Task: estimate the r2SCAN+rVV10 result for a shorted capacitor of polar (Pca21) Hf0.5Zr0.5O2 (111) between Ru(0001) electrodes (6 cation planes thick, ordered alloy, hcp Ru strained to fit the film, abrupt single-domain model, polarization counted from cubic fluorite, with 1/4 O added for each outermost cation at its top interface) (remark: not checked against measurements).
Answer: shift in the average of the top and bottom electron barriers on switching the polarization from down to up -0.07 eV, energy difference between polarization states (up minus down) -0.36 J m⁻² and top-electrode voltage that equalises the energies of the two polarisation states (to first order) 0.52 V

Q: What does RPBE on r2SCAN+rVV10 geometries give for a ferroelectric Pca2_1 Hf₀.₅Zr₀.₅O₂(001) film sandwiched between Mo(110) electrodes under short-circuit conditions (8 cation planes thick, ordered alloy, bcc Mo strained to fit the film, abrupt single-domain model, polarization counted from cubic fluorite, with Ti in place of all the outermost cations at its top interface) (remark: not checked against measurements)?
A: The shift in the average of the top and bottom electron barriers on switching the polarization from down to up is 0.44 eV and the energy difference between polarization states (up minus down) is -0.47 J m⁻².

Task: estimate the RPBE on r2SCAN+rVV10 geometries result for a ferroelectric Pca2_1 Hf₀.₅Zr₀.₅O₂(001) film sandwiched between W(110) electrodes under short-circuit conditions (8 cation planes thick, ordered alloy, bcc W strained to fit the film, abrupt single-domain model, polarization counted from cubic fluorite, with Al in place of all the outermost cations and 1/2 O removed for each outermost cation at its top interface) (remark: not checked against measurements).
Answer: shift in the average of the top and bottom electron barriers on switching the polarization from down to up -0.61 eV and energy difference between polarization states (up minus down) -0.24 J m⁻²

Q: What does RPBE on r2SCAN+rVV10 geometries give for a (001)-oriented ferroelectric BaTiO₃ film (P4mm) sandwiched between short-circuited cobalt-terminated CoAl(001) electrodes (16 cation planes thick, ending in TiO2 below and BaO above, CsCl-type CoAl strained to fit the film, abrupt single-domain model) (remark: not checked against measurements; carriers spilled into the film in r2SCAN+rVV10, so barriers and fields reflect a pinned band edge, not the interface; sensitive to spin)?
A: The shift in the average of the top and bottom electron barriers on switching the polarization from down to up is -0.03 eV.

Q: What does TASK on r2SCAN+rVV10 geometries give for a shorted capacitor of polar (Pca21) Hf0.5Zr0.5O2 (001) on Ti-ended TiN(111) and under W(110) (8 cation planes thick, ordered alloy, rock-salt TiN and bcc W strained to fit the film, abrupt single-domain model, polarization counted from cubic fluorite) (remark: not checked against measurements)?
A: The shift in the average of the top and bottom electron barriers on switching the polarization from down to up is 0.69 eV.

Q: What does RPBE on r2SCAN+rVV10 geometries give for ferroelectric t-PbTiO₃(001) (P4mm) between (001)-oriented platinum plates with no voltage across them (17 cation planes thick, ending in PbO, fcc Pt strained to fit the film, abrupt single-domain model, with Ca in place of all the outermost cations at its top interface) (remark: not checked against measurements; carriers spilled into the film in r2SCAN+rVV10, so barriers and fields reflect a pinned band edge, not the interface)?
A: The shift in the average of the top and bottom electron barriers on switching the polarization from down to up is -0.81 eV.

Q: What does LDA on r2SCAN+rVV10 geometries give for a tetragonal BaTiO₃(001) film (space group P4mm) between two short-circuited RuO₂-terminated SrRuO₃(001) electrodes (17 cation planes thick, ending in BaO, cubic perovskite SrRuO3 strained to fit the film, abrupt single-domain model, with Pb in place of all the outermost cations at its top interface) (remark: not checked against measurements; sensitive to spin; a band edge may be pinned at the Fermi level; a band edge is near the Fermi level in r2SCAN+rVV10, so carriers may spill into the film)?
A: The shift in the average of the top and bottom electron barriers on switching the polarization from down to up is 0.11 eV.

Task: estimate the PBEsol on r2SCAN+rVV10 geometries result for a short-circuited Al(111)/wurtzite Al₀.₆₇Sc₀.₃₃N(0001)/Al(111) capacitor (8 cation planes thick, ordered alloy with zigzag chains of the rarer cation, fcc Al strained to fit the film, abrupt single-domain model, with 1 N removed and 1 O added for each outermost cation at its top interface) (remark: not checked against measurements; an electrode reconstructed; carriers spilled into the film in r2SCAN+rVV10, so barriers and fields reflect a pinned band edge, not the interface).
Answer: shift in the average of the top and bottom electron barriers on switching the polarization from down to up -0.61 eV

Q: What does RPBE on r2SCAN+rVV10 geometries give for a short-circuited Pt(111)/wurtzite Al₀.₆₇Sc₀.₃₃N(0001)/Pt(111) capacitor (8 cation planes thick, ordered alloy with zigzag chains of the rarer cation, fcc Pt strained to fit the film, abrupt single-domain model, with Al in place of all the outermost cations at its top interface) (remark: not checked against measurements)?
A: The shift in the average of the top and bottom electron barriers on switching the polarization from down to up is -0.23 eV and the energy difference between polarization states (up minus down) is 0.11 J m⁻².

Task: estimate the TASK on r2SCAN+rVV10 geometries result for a shorted capacitor of polar (Pca21) Hf0.5Zr0.5O2 (001) between Ti-ended TiN(111) electrodes (8 cation planes thick, ordered alloy, rock-salt TiN strained to fit the film, abrupt single-domain model, polarization counted from cubic fluorite, with Ti in place of all the outermost cations at its top interface) (remark: not checked against measurements; sensitive to spin).
Answer: shift in the average of the top and bottom electron barriers on switching the polarization from down to up -0.17 eV